FePd2Al3 (P-3m1) / LDA / net magnetization 0.0 μ_B/atom
BaVAg6 (C2/m) / r2SCAN / net magnetization 0.0 μ_B/atom
TiCu3Au2 (Cmcm) / r2SCAN / net magnetization 0.0 μ_B/atom
PmScSiO5 (P212121) / r2SCAN (remark: 4f moments left out) / net magnetization 0.0 μ_B/atom
TlCuFe2Se2S2 (P2) / r2SCAN / net magnetization 0.0 μ_B/atom
Mn4OsIr2Ga (P4/mmm) / r2SCAN / net magnetization 0.0 μ_B/atom
Nb4Rh3B6 (Cc) / r2SCAN / net magnetization 0.0 μ_B/atom
Ti3FeCo2N (Fd-3m) / r2SCAN / net magnetization 0.6 μ_B/atom